Calculated properties

Crystal & Symmetry & System & Functional & Remark & Result \\
\hline
CaMg5P4 & P-3m1, No. 164 & +0.8% biaxial strain in the (0001) plane & SevenNet-l3i5+D3(BJ) (machine-learned potential) & - & atomic volume 20.0 Å³/atom \\
Cd2S4Sn & I-42m, No. 121 & - & r2SCAN & - & formation energy -0.66 eV per atom \\
PtBr2ClI & C2/m & - & rVV10 & - & formation energy -0.58 eV per atom \\
Cd2O7Zn5 & R3m, No. 160 & - & PET-MAD-S 1.6 (machine-learned potential) & - & atomic volume 12.9 Å³/atom \\
D019 Al3La & - & - & optB88-vdW & doubtful & DOS near EF (about ±0.2 eV) 0.321 states/eV per atom \\
GeHfRu2 & P4/mmm, No. 123 & - & GAM & - & compression modulus 207 GPa \\
AuSbSr & P-6m2, No. 187 & +1.6% uniaxial strain along [11-20] & LDA & - & DOS near EF (about ±0.2 eV) 0.176 states/eV per atom \\
BiKO6Sc2 & R3, No. 146 & at 8 GPa & r2SCAN & without LO-TO splitting & highest optical phonon frequency at Γ 727 cm⁻¹ \\
ReSe2Te2W & P3m1, No. 156 & - & r²SCAN+rVV10 & - & DOS near EF (about ±0.2 eV) 0.327 states/eV per atom; near-EF spin polarization 89.61 %; maximum local spin moment 0.843 μ_B \\
ordered Mg0.8Zn0.2O & R-3m, No. 166 & - & MACE-MPA-0 (machine-learned potential) & - & second-order elastic constant C44 78.34 GPa; ν_VRH 0.244; polycrystalline longitudinal sound velocity 8.217 km/s; polycrystalline transverse sound velocity 4.783 km/s; Debye temperature from elastic constants 739.4 K \\
Sr3Zn & P4/mmm, No. 123 & - & HSE06 & - & DOS near EF (about ±0.2 eV) 0.693 states/eV per atom; mean Fermi velocity ⟨vF⟩ 4.276 10⁵ m/s \\
Rb2LiAlF6 & P-3m1 & -3% biaxial strain in the (11-20) plane, other dimensions held & r2SCAN & - & calculated band gap 8.56 eV \\